Relaxed structures from a DFT study of Ge on Si's site in Si2N2O (Cmc21)

They can include metastable forms and reference structures, such as a clean host or a free molecule. Learned potentials proposed many of the starting structures, and made any amorphous part.

A periodic cell (GeN64O32Si63, charge -2), relaxed in HSE06:
160
Lattice="4.4423 8.2515 -9.7118 -4.4423 -8.2515 -9.7118 -13.327 -2.7505 0" pbc="T T T"
N -1.955 -0.646 -18.66
Si -11.757 -3.57 -16.981
Si -10.453 -0.83 -16.984
Si -7.306 -0.833 -16.998
Si -1.578 -0.817 -16.99
O -13.332 -3.885 -16.762
O -8.879 -1.145 -16.738
N -11.376 -2.068 -16.226
N -6.384 -2.08 -16.243
N -2.487 -2.064 -16.23
N -6.906 0.662 -16.245
N -1.948 0.684 -16.223
Si -7.318 -4.672 -14.572
Si -6.01 -1.925 -14.572
Si -2.857 -1.924 -14.558
Si -10.429 0.85 -14.587
Si -7.289 0.832 -14.582
Si -1.557 0.827 -14.552
Si -10.478 -4.661 -14.545
Si -11.733 -1.915 -14.533
O -8.857 1.179 -14.364
O -8.89 -4.357 -14.341
O -4.436 -1.614 -14.326
O 0.011 1.163 -14.335
N -10.783 -0.651 -13.85
N -10.84 -6.182 -13.812
N -11.383 -3.425 -13.788
N -6.392 -3.431 -13.816
N -2.484 -3.434 -13.809
N -6.926 -0.679 -13.818
N -1.948 -0.676 -13.79
N -6.373 2.061 -13.801
N -2.478 2.069 -13.792
Si -10.45 -0.812 -12.153
Si -10.469 -6.293 -12.128
Si -7.32 -6.325 -12.146
Si -6.016 -3.586 -12.145
Si -2.864 -3.587 -12.142
Si -11.758 -3.497 -12.062
Si -7.314 -0.831 -12.148
Si -1.562 -0.836 -12.11
Si -6 1.921 -12.138
Si -2.844 1.919 -12.117
Si -1.551 4.68 -12.148
Si 1.622 4.703 -12.149
O 0.033 4.426 -11.972
O -8.889 -6.649 -11.921
O -13.332 -3.922 -11.897
O -4.441 -3.903 -11.914
O -8.875 -1.154 -11.919
O -4.425 1.629 -11.883
N -11.503 -1.934 -11.491
N -15.277 -7.585 -11.38
N -11.379 -7.569 -11.389
N -10.824 -4.795 -11.388
N -6.92 -4.831 -11.386
N -6.412 -2.087 -11.392
N -2.508 -2.085 -11.376
N -6.9 0.665 -11.382
N -10.705 0.764 -11.423
N -6.403 3.421 -11.375
N -2.464 3.434 -11.381
N 1.952 6.219 -11.385
N -1.961 0.662 -11.339
Ge 0.829 1.951 -10.126
Si -16.181 -10.184 -9.709
Si -14.891 -7.438 -9.708
Si -11.739 -7.433 -9.709
Si -6.003 -7.406 -9.711
Si -10.491 -4.651 -9.68
Si -7.325 -4.688 -9.716
Si -2.93 -1.972 -9.71
Si -6.071 -1.941 -9.717
Si -7.272 0.842 -9.713
Si -10.377 0.894 -9.708
Si -6.002 3.585 -9.71
Si -2.874 3.577 -9.716
Si -1.575 6.319 -9.714
Si 1.577 6.362 -9.714
Si -1.677 0.756 -9.628
O -13.322 -7.118 -9.473
O -4.425 -7.103 -9.483
O -8.875 -4.421 -9.507
O -4.501 -1.666 -9.503
O -8.811 1.264 -9.48
O -4.44 3.968 -9.513
O -0.004 6.656 -9.479
O -0.17 0.822 -9.109
N -11.404 -8.964 -8.964
N -15.257 -8.949 -8.95
N -10.769 -6.254 -8.977
N -2.522 -3.469 -8.961
N -6.954 -0.675 -8.958
N -10.844 -0.551 -8.988
N -6.322 2.067 -8.95
N -2.606 2.059 -8.954
N -1.94 4.808 -8.958
N 2.007 4.894 -8.955
N -6.905 -6.173 -8.939
N -11.362 -3.522 -8.937
N -6.428 -3.436 -8.947
N -2.128 -0.727 -8.901
N -6.938 4.812 -8.945
Si -11.773 -3.576 -7.379
Si -10.516 -0.845 -7.371
Si -10.456 -6.313 -7.297
Si -7.311 -6.325 -7.275
Si -6.035 -3.574 -7.282
Si -2.881 -3.578 -7.282
Si -7.359 -0.826 -7.289
Si -1.571 -0.837 -7.283
Si -6.02 1.927 -7.262
Si -2.894 1.921 -7.267
Si -1.557 4.667 -7.29
Si 1.603 4.674 -7.297
O -8.922 -1.142 -7.071
O 0.019 4.367 -7.076
O -8.877 -6.639 -7.027
O -13.351 -3.92 -6.997
O -4.459 -3.891 -7.048
O -4.458 1.616 -6.961
N -15.272 -7.563 -6.542
N -10.875 -4.845 -6.506
N -6.933 -4.823 -6.512
N -11.398 -2.074 -6.543
N -6.416 -2.065 -6.532
N -2.509 -2.078 -6.523
N -10.843 0.673 -6.525
N -6.958 0.681 -6.532
N -1.973 0.676 -6.524
N -6.407 3.434 -6.515
N -2.484 3.431 -6.529
Si -10.469 -4.682 -4.872
Si -11.754 -1.936 -4.889
Si -6.024 -1.923 -4.863
Si -2.872 -1.917 -4.862
Si -10.464 0.809 -4.869
Si -7.318 0.83 -4.853
Si -1.571 0.831 -4.866
Si -7.319 -4.68 -4.843
O -8.89 -4.369 -4.608
O -4.451 -1.611 -4.626
O -8.892 1.131 -4.608
O -0.002 1.137 -4.607
N -11.37 -3.432 -4.097
N -6.402 -3.427 -4.101
N -2.461 -3.408 -4.111
N -10.847 -0.689 -4.099
N -6.936 -0.679 -4.103
N -1.964 -0.666 -4.099
N -2.49 2.077 -4.104
Si -11.747 -3.58 -2.435
Si -10.456 -0.835 -2.437
Si -7.307 -0.821 -2.43
Si -1.569 -0.805 -2.434
O -13.325 -3.877 -2.195
O -8.881 -1.148 -2.2
N -11.36 -2.082 -1.665
N -6.392 -2.072 -1.674
N -1.942 0.697 -1.67

A periodic cell (GeN64O32Si63), relaxed in HSE06:
160
Lattice="4.4423 8.2515 -9.7118 -4.4423 -8.2515 -9.7118 -13.327 -2.7505 0" pbc="T T T"
N -1.949 -0.678 -18.665
Si -11.756 -3.575 -16.997
Si -10.451 -0.825 -16.995
Si -7.311 -0.838 -16.99
Si -1.572 -0.826 -16.994
O -13.327 -3.896 -16.756
O -8.882 -1.155 -16.749
N -11.383 -2.063 -16.247
N -6.386 -2.078 -16.235
N -2.492 -2.069 -16.237
N -6.93 0.665 -16.226
N -1.946 0.681 -16.238
Si -10.457 -4.673 -14.575
Si -7.314 -4.672 -14.563
Si -11.758 -1.914 -14.577
Si -6.01 -1.926 -14.564
Si -2.866 -1.921 -14.566
Si -10.449 0.828 -14.563
Si -7.308 0.821 -14.557
Si -1.572 0.832 -14.568
O -8.886 -4.349 -14.329
O -4.438 -1.607 -14.324
O -8.879 1.142 -14.314
O -0.001 1.157 -14.328
N -10.821 -6.194 -13.835
N -11.388 -3.425 -13.833
N -6.389 -3.432 -13.807
N -2.484 -3.426 -13.808
N -10.832 -0.68 -13.81
N -6.929 -0.685 -13.803
N -1.948 -0.676 -13.811
N -6.389 2.072 -13.81
N -2.496 2.073 -13.811
Si -10.449 -6.346 -12.167
Si -11.76 -3.564 -12.165
Si -7.306 -6.327 -12.132
Si -6.005 -3.578 -12.138
Si -2.86 -3.576 -12.137
Si -10.451 -0.828 -12.138
Si -7.305 -0.833 -12.133
Si -1.573 -0.823 -12.139
Si -6.016 1.924 -12.138
Si -2.873 1.924 -12.141
Si -1.569 4.668 -12.139
Si 1.576 4.673 -12.138
O -8.879 -6.649 -11.894
O -13.326 -3.882 -11.902
O -4.432 -3.894 -11.902
O -8.879 -1.151 -11.898
O -4.445 1.608 -11.9
O 0.004 4.351 -11.901
N -10.82 -4.819 -11.472
N -15.27 -7.57 -11.379
N -11.37 -7.578 -11.387
N -6.918 -4.824 -11.377
N -11.374 -2.072 -11.379
N -6.377 -2.072 -11.378
N -2.478 -2.072 -11.378
N -10.828 0.68 -11.381
N -6.933 0.677 -11.382
N -1.96 0.678 -11.381
N -6.393 3.43 -11.381
N -2.492 3.428 -11.381
N 1.95 6.18 -11.381
Si -16.194 -10.172 -9.709
Si -11.751 -7.451 -9.712
Si -14.894 -7.421 -9.709
Si -6.01 -7.424 -9.708
Ge -10.448 -4.654 -9.715
Si -7.26 -4.658 -9.699
Si -11.779 -1.89 -9.712
Si -5.982 -1.917 -9.71
Si -2.849 -1.915 -9.707
Si -10.451 0.833 -9.709
Si -7.306 0.823 -9.71
Si -1.58 0.838 -9.711
Si -6.015 3.579 -9.711
Si -2.874 3.576 -9.71
Si -1.57 6.316 -9.71
Si 1.573 6.33 -9.71
O -13.319 -7.107 -9.477
O -4.438 -7.103 -9.47
O -4.415 -1.563 -9.478
O -8.877 1.143 -9.468
O -0.018 1.212 -9.496
O -4.444 3.907 -9.475
O 0 6.644 -9.47
O -8.789 -4.233 -9.397
N -11.39 -8.957 -8.954
N -15.27 -8.928 -8.954
N -6.929 -6.18 -8.952
N -6.302 -3.435 -8.957
N -10.837 -0.668 -8.951
N -6.926 -0.687 -8.958
N -6.386 2.069 -8.957
N -2.515 2.066 -8.952
N -6.936 4.822 -8.956
N -1.941 4.809 -8.953
N 1.955 4.826 -8.952
N -10.813 -6.249 -8.929
N -11.451 -3.38 -8.921
N -2.486 -3.425 -8.949
N -1.918 -0.676 -8.95
Si -10.452 -6.342 -7.261
Si -7.306 -6.323 -7.28
Si -11.772 -3.564 -7.252
Si -5.985 -3.578 -7.276
Si -2.856 -3.575 -7.275
Si -10.455 -0.826 -7.28
Si -7.309 -0.836 -7.289
Si -1.572 -0.82 -7.271
Si -6.018 1.922 -7.284
Si -2.878 1.925 -7.278
Si -1.567 4.667 -7.281
Si 1.577 4.674 -7.281
O -8.882 -1.154 -7.05
O -8.876 -6.636 -7.015
O -13.336 -3.89 -6.986
O -4.42 -3.903 -7.007
O -4.448 1.604 -7.031
O 0.006 4.35 -7.042
N -15.256 -7.568 -6.525
N -10.838 -4.821 -6.528
N -6.921 -4.817 -6.528
N -11.378 -2.059 -6.509
N -6.381 -2.071 -6.528
N -2.495 -2.065 -6.524
N -10.825 0.683 -6.524
N -6.942 0.675 -6.537
N -1.953 0.686 -6.52
N -6.392 3.432 -6.533
N -2.494 3.43 -6.523
Si -10.456 -4.671 -4.855
Si -7.31 -4.672 -4.859
Si -6.011 -1.926 -4.855
Si -2.868 -1.922 -4.851
Si -10.452 0.83 -4.852
Si -7.312 0.819 -4.866
Si -11.755 -1.915 -4.841
Si -1.573 0.831 -4.849
O -8.883 -4.352 -4.623
O -4.44 -1.606 -4.608
O -8.88 1.145 -4.613
O -0.002 1.15 -4.604
N -11.376 -3.427 -4.095
N -6.389 -3.432 -4.098
N -2.487 -3.429 -4.097
N -10.832 -0.673 -4.09
N -6.935 -0.684 -4.102
N -1.949 -0.677 -4.095
N -2.496 2.073 -4.093
Si -11.754 -3.577 -2.424
Si -10.453 -0.826 -2.422
Si -7.309 -0.834 -2.43
Si -1.571 -0.827 -2.425
O -13.326 -3.896 -2.186
O -8.881 -1.148 -2.186
N -11.375 -2.07 -1.669
N -6.388 -2.077 -1.671
N -1.945 0.679 -1.667

A periodic cell (GeN64O32Si63, charge -1, net moment 1 μB), relaxed in HSE06:
160
Lattice="4.4423 8.2515 -9.7118 -4.4423 -8.2515 -9.7118 -13.327 -2.7505 0" pbc="T T T"
N -1.961 -0.665 -18.665
Si -11.773 -3.567 -17.006
Si -10.453 -0.823 -17.01
Si -7.305 -0.821 -17.004
Si -1.585 -0.815 -16.993
O -13.342 -3.879 -16.751
O -8.88 -1.141 -16.769
N -11.38 -2.061 -16.265
N -6.929 0.688 -16.256
N -6.384 -2.067 -16.247
N -2.488 -2.063 -16.231
N -1.962 0.689 -16.229
Si -10.46 -4.689 -14.603
Si -7.314 -4.665 -14.569
Si -11.737 -1.924 -14.584
Si -5.998 -1.918 -14.579
Si -2.85 -1.907 -14.555
Si -10.437 0.838 -14.596
Si -7.293 0.843 -14.584
Si -1.557 0.84 -14.56
O -8.865 1.17 -14.354
O -8.891 -4.353 -14.348
O -4.428 -1.606 -14.327
O 0.017 1.166 -14.347
N -11.414 -3.47 -13.891
N -10.786 -0.677 -13.869
N -10.821 -6.197 -13.835
N -6.391 -3.42 -13.815
N -2.479 -3.415 -13.804
N -6.895 -0.658 -13.83
N -1.943 -0.655 -13.782
N -6.374 2.084 -13.823
N -2.465 2.084 -13.79
Si -10.457 -6.342 -12.156
Si -11.715 -3.59 -12.198
Si -10.404 -0.833 -12.192
Si -7.259 -0.8 -12.158
Si -5.98 1.941 -12.154
Si -7.316 -6.326 -12.142
Si -6.015 -3.576 -12.143
Si -2.863 -3.562 -12.138
Si -1.543 -0.799 -12.102
Si -2.829 1.932 -12.111
Si -1.567 4.677 -12.136
Si 1.587 4.66 -12.144
O -8.884 -6.666 -11.915
O -13.298 -3.874 -11.911
O -4.438 -3.888 -11.907
O -8.823 -1.054 -11.938
O -4.409 1.625 -11.911
O 0.006 4.365 -11.914
N -11.194 -2.146 -11.545
N -15.276 -7.566 -11.389
N -11.382 -7.584 -11.396
N -10.846 -4.853 -11.411
N -6.941 -4.818 -11.385
N -6.389 -2.071 -11.391
N -2.489 -2.055 -11.378
N -10.825 0.665 -11.399
N -6.864 0.687 -11.387
N -6.394 3.438 -11.397
N -2.491 3.447 -11.367
N 1.955 6.176 -11.386
N -1.902 0.709 -11.316
Ge -11.997 -1.787 -9.8
Si -16.216 -10.167 -9.721
Si -14.9 -7.424 -9.719
Si -11.75 -7.422 -9.723
Si -6.029 -7.411 -9.712
Si -7.35 -4.667 -9.717
Si -10.507 -4.641 -9.732
Si -6.047 -1.926 -9.715
Si -2.9 -1.933 -9.711
Si -10.427 0.832 -9.722
Si -7.291 0.843 -9.731
Si -6.032 3.601 -9.723
Si -2.929 3.603 -9.707
Si -1.574 6.323 -9.714
Si 1.578 6.328 -9.714
Si -1.659 0.86 -9.59
O -13.327 -7.113 -9.482
O -4.458 -7.077 -9.478
O -8.918 -4.347 -9.498
O -4.475 -1.635 -9.479
O -8.853 1.216 -9.535
O -4.483 4.027 -9.51
O 0.001 6.635 -9.479
N -15.275 -8.936 -8.97
N -11.374 -8.931 -8.964
N -10.833 -6.179 -8.976
N -6.956 -6.171 -8.955
N -11.452 -3.445 -8.977
N -6.429 -3.427 -8.954
N -2.506 -3.44 -8.967
N -6.956 -0.672 -8.962
N -6.355 2.077 -8.969
N -2.725 2.072 -8.961
N -6.987 4.82 -8.973
N -1.957 4.815 -8.954
N 1.974 4.835 -8.956
N -2.035 -0.693 -8.933
N -10.764 -0.636 -8.938
O -0.281 1.229 -8.846
Si -10.468 -6.305 -7.304
Si -7.323 -6.319 -7.28
Si -11.791 -3.557 -7.319
Si -6.022 -3.575 -7.289
Si -2.875 -3.572 -7.293
Si -10.454 -0.822 -7.29
Si -7.33 -0.828 -7.286
Si -1.592 -0.811 -7.281
Si -6.036 1.926 -7.289
Si -2.931 1.934 -7.263
Si -1.567 4.671 -7.288
Si 1.586 4.675 -7.286
O -4.449 -3.902 -7.065
O 0.008 4.373 -7.05
O -8.895 -6.625 -7.043
O -13.357 -3.889 -7.002
O -8.885 -1.161 -6.998
O -4.488 1.614 -6.942
N -15.265 -7.56 -6.553
N -6.406 3.435 -6.559
N -10.857 -4.807 -6.542
N -6.933 -4.818 -6.52
N -11.382 -2.064 -6.535
N -6.384 -2.064 -6.535
N -2.506 -2.073 -6.526
N -10.828 0.689 -6.514
N -6.97 0.686 -6.543
N -2.02 0.678 -6.511
N -2.496 3.437 -6.527
Si -10.462 -4.659 -4.879
Si -11.767 -1.918 -4.875
Si -6.015 -1.925 -4.861
Si -2.872 -1.927 -4.857
Si -10.46 0.832 -4.851
Si -7.32 0.821 -4.864
Si -1.591 0.83 -4.862
Si -7.31 -4.672 -4.847
O -8.885 -4.353 -4.63
O -4.445 -1.613 -4.609
O -8.886 1.139 -4.596
O -0.015 1.141 -4.631
N -11.379 -3.42 -4.108
N -6.395 -3.426 -4.096
N -2.482 -3.434 -4.107
N -10.854 -0.673 -4.101
N -6.941 -0.686 -4.108
N -1.962 -0.676 -4.096
N -2.491 2.084 -4.096
Si -11.758 -3.572 -2.442
Si -10.467 -0.824 -2.436
Si -7.32 -0.834 -2.436
Si -1.577 -0.826 -2.43
O -13.33 -3.89 -2.198
O -8.894 -1.152 -2.203
N -11.392 -2.064 -1.678
N -6.395 -2.07 -1.673
N -1.954 0.682 -1.672
